First-principles data

At the GLLB-SC level, Tl2SrPbI6 (C2/m) shows a mean electron effective mass of 0.41 electron masses.

According to GLLB-SC, ordered Hf0.25Zr0.25Ti0.5O2 (Imm2) has a mean electron effective mass of 1.64 electron masses.